1. formation of HCl and Si(OH)4 from HOCl and SiH(OH)3 in aqueous solution, undissociated solutes at 1 mol L⁻¹ in pure water, no explicit solvent molecules: ωB97M-V/C-PCM//B3LYP-D4 (remark: checked against only a few measurements) Gibbs energy of reaction at 25 °C -361.3 kJ/mol
2. formation of BH2(NH2) and SiF4 from SiF3(NHBH2) and HF in aqueous solution, undissociated solutes at 1 mol L⁻¹ in pure water, no explicit solvent molecules: r²SCAN-D4/SMD//B3LYP-D4 (remark: checked against only a few measurements; the continuum hydrates HF too weakly) Gibbs energy of reaction at 25 °C -73.9 kJ/mol
3. reaction between H2O2 and Sc(OH)2(OScF(OH)(H2O))(H2O) in water yielding ScF(OH)(OOH)(H2O) and Sc(OH)3(H2O), undissociated solutes at 1 mol L⁻¹ in pure water, no explicit solvent molecules: PBE0-D3(BJ)/SMD//B3LYP-D4 (remark: checked against only a few measurements) Gibbs energy of reaction at 25 °C 28.8 kJ/mol
4. the aqueous reaction HF + Ga(OH)2(OGaCl2(H2O))(H2O) → GaFCl2(H2O) + Ga(OH)3(H2O), undissociated molecules at 1 mol/L in pure water, no explicit solvent: ωB97M-V/C-PCM//B3LYP-D4 (remark: checked against only a few measurements) Gibbs energy of reaction at 25 °C 15.6 kJ/mol
5. aqueous reaction NH2OH + H16Si10 (SMILES [SiH2]1[SiH]2[SiH2][SiH]3[SiH2][SiH]1[SiH2][SiH]([SiH2]2)[SiH2]3) → H17NOSi10 (SMILES NO[SiH]1[SiH]2[SiH2][SiH]3[SiH2][SiH]([SiH2]2)[SiH2][SiH]1[SiH2]3) + H2, undissociated solutes at 1 mol L⁻¹ in pure water, no explicit solvent molecules: PBE0-D3(BJ)/SMD//B3LYP-D4 (remark: checked against only a few measurements) Gibbs energy of reaction at 25 °C -29.7 kJ/mol
6. formation of SiF(OH)3 and SiH(GeH3)2(SiH3) from HF and Si(OH)3(Si(GeH3)2(SiH3)) in an aqueous medium, undissociated solutes at 1 mol L⁻¹ in pure water, no explicit solvent molecules: ωB97M-V/SMD//B3LYP-D4 (remark: checked against only a few measurements; the continuum hydrates HF too weakly) Gibbs energy of reaction at 25 °C -148.7 kJ/mol, electronic energy of reaction -132.9 kJ/mol
7. formation of TiF3Cl and Ti(OH)3(NH2) from HCl and Ti(OH)3(NHTiF3) in aqueous solution, undissociated solutes at 1 mol L⁻¹ in pure water, no explicit solvent molecules: DLPNO-CCSD(T)/CBS//B3LYP-D4 plus ωB97M-V/SMD solvation (remark: checked against only a few measurements) Gibbs energy of reaction at 25 °C -105.4 kJ/mol
8. formation of Ge(OH)(GeH3)2(ONH2) and GeH4 from NH2OH and Ge(OH)(GeH3)3 in aqueous solution, undissociated solutes at 1 mol L⁻¹ in pure water, no explicit solvent molecules: DLPNO-CCSD(T)/CBS//B3LYP-D4 plus ωB97M-V/SMD solvation (remark: checked against only a few measurements) Gibbs energy of reaction at 25 °C -0.3 kJ/mol
9. the aqueous reaction CH3C(O)OOH + SiH3(CH3) → CH3COOH + SiH2(OH)(CH3), undissociated molecules at 1 mol/L in pure water, no explicit solvent: ωB97M-V/SMD//B3LYP-D4 (remark: checked against only a few measurements) Gibbs energy of reaction at 25 °C -426.7 kJ/mol, electronic energy of reaction -434.5 kJ/mol
10. aqueous reaction H3PO4 + H8O13Si8 (SMILES O[Si]12O[SiH]3O[SiH]4O[SiH]5O[SiH](O3)O[SiH](O[SiH](O5)O[SiH](O4)O1)O2) → H2O + H9O16PSi8 (SMILES O=P(O)(O)O[Si]12O[SiH]3O[SiH]4O[SiH]5O[SiH](O3)O[SiH](O[SiH](O5)O[SiH](O4)O1)O2), undissociated solutes at 1 mol L⁻¹ in pure water, no explicit solvent molecules: PBE0-D3(BJ)/SMD//B3LYP-D4 (remark: checked against only a few measurements) Gibbs energy of reaction at 25 °C 13.7 kJ/mol
11. formation of H2O and SiF2(OH)(OCH2SiH3) from H2O2 and SiF2(OH)(CH2SiH3) in aqueous solution, undissociated solutes at 1 mol L⁻¹ in pure water, no explicit solvent molecules: PBE0-D3(BJ)/SMD//B3LYP-D4 (remark: checked against only a few measurements) Gibbs energy of reaction at 25 °C -288.9 kJ/mol
12. the aqueous reaction S(O)2(OH)(OOH) + SiF(OH)2(CH2SiH3) → H2SO4 + SiF(OH)2(OCH2SiH3), undissociated molecules at 1 mol/L in pure water, no explicit solvent: ωB97M-V/SMD//B3LYP-D4 (remark: checked against only a few measurements) Gibbs energy of reaction at 25 °C -321.3 kJ/mol, electronic energy of reaction -328.7 kJ/mol
13. the aqueous reaction HOCl + [SiH2(OH)(BH3)]⁻ → HCl + [SiH2(OH)(OBH3)]⁻, undissociated molecules at 1 mol/L in pure water, no explicit solvent: r²SCAN-D4/SMD//B3LYP-D4 (remark: checked against only a few measurements; continuum solvation is poor at so high a charge) Gibbs energy of reaction at 25 °C -386.9 kJ/mol
14. formation of Si(OH)2(NH2)(OOH) and SiH3(OH) from Si(OH)2(NH2)(OSiH3) and H2O2 in aqueous solution, undissociated solutes at 1 mol L⁻¹ in pure water, no explicit solvent molecules: DLPNO-CCSD(T)/CBS//B3LYP-D4 plus ωB97M-V/SMD solvation (remark: checked against only a few measurements) Gibbs energy of reaction at 25 °C 27.1 kJ/mol
15. the aqueous reaction H3PO4 + ZrF3(OSi(OH)3) → ZrF3(OP(O)(OH)2) + Si(OH)4, undissociated molecules at 1 mol/L in pure water, no explicit solvent: r²SCAN-D4/SMD//B3LYP-D4 (remark: checked against only a few measurements) Gibbs energy of reaction at 25 °C -4.1 kJ/mol
16. reaction between HF and Sc(OH)2(NHScF2(H2O))(H2O) in water yielding Sc(OH)2(NH2)(H2O) and ScF3(H2O), undissociated solutes at 1 mol L⁻¹ in pure water, no explicit solvent molecules: ωB97M-V/SMD//B3LYP-D4 (remark: checked against only a few measurements; the continuum hydrates HF too weakly) Gibbs energy of reaction at 25 °C -113.5 kJ/mol, electronic energy of reaction -99.7 kJ/mol
17. formation of H2O and Zn(OH)(OSeH)(H2O)2 from H2O2 and Zn(OH)(SeH)(H2O)2 in aqueous solution, undissociated solutes at 1 mol L⁻¹ in pure water, no explicit solvent molecules: ωB97M-V/SMD//B3LYP-D4 (remark: checked against only a few measurements) Gibbs energy of reaction at 25 °C -152.0 kJ/mol, electronic energy of reaction -166.7 kJ/mol
18. aqueous-solution reaction CH3C(O)OOH + SiF3(Ge(SiH3)3) ⇌ CH3COOH + SiF3(OGe(SiH3)3), read left to right, undissociated solutes at 1 mol L⁻¹ in pure water, no explicit solvent molecules: DLPNO-CCSD(T)/CBS//B3LYP-D4 plus ωB97M-V/SMD solvation (remark: checked against only a few measurements) Gibbs energy of reaction at 25 °C -451.8 kJ/mol
19. formation of HCl and SiH2(OH)(OPH2) from HOCl and SiH2(OH)(PH2) in aqueous solution, undissociated solutes at 1 mol L⁻¹ in pure water, no explicit solvent molecules: PBE0-D3(BJ)/SMD//B3LYP-D4 (remark: checked against only a few measurements) Gibbs energy of reaction at 25 °C -293.3 kJ/mol
20. reaction SiF(NH2)2(N(SiH3)2) + H2O2 → SiF(NH2)2(OOH) + SiH3(NHSiH3) in aqueous solution, undissociated solutes at 1 mol L⁻¹ in pure water, no explicit solvent molecules: ωB97M-V/SMD//B3LYP-D4 (remark: checked against only a few measurements) Gibbs energy of reaction at 25 °C -18.4 kJ/mol, electronic energy of reaction -10.2 kJ/mol
21. CH3COOH + Zr(OH)3(OZr(OH)3) → Zr(OH)3(OC(O)(CH3)) + Zr(OH)4 (aqueous phase), undissociated solutes at 1 mol L⁻¹ in pure water, no explicit solvent molecules: LC-ωPBE-D3(BJ)/SMD//B3LYP-D4 (remark: checked against only a few measurements) Gibbs energy of reaction at 25 °C 6.9 kJ/mol
22. aqueous-phase reaction of H3PO4 with AlCl2(PH2)(H2O) to form P(O)(OH)2(OAlCl2(H2O)) and PH3, undissociated solutes at 1 mol L⁻¹ in pure water, no explicit solvent molecules: ωB97M-V/SMD//B3LYP-D4 (remark: checked against only a few measurements) Gibbs energy of reaction at 25 °C -120.1 kJ/mol, electronic energy of reaction -126.6 kJ/mol
23. formation of Si(OH)2(OCH3)(OSiH3) and H2O from Si(OH)2(CH3)(OSiH3) and H2O2 in aqueous solution, undissociated solutes at 1 mol L⁻¹ in pure water, no explicit solvent molecules: PBE0-D3(BJ)/SMD//B3LYP-D4 (remark: checked against only a few measurements) Gibbs energy of reaction at 25 °C -320.6 kJ/mol
24. formation of CH3COOH and SiH(OH)2(SiH3) from CH3C(O)OOH and SiH2(OH)(SiH3) in aqueous solution, undissociated solutes at 1 mol L⁻¹ in pure water, no explicit solvent molecules: ωB97M-V/SMD//B3LYP-D4 (remark: checked against only a few measurements) Gibbs energy of reaction at 25 °C -439.3 kJ/mol, electronic energy of reaction -448.3 kJ/mol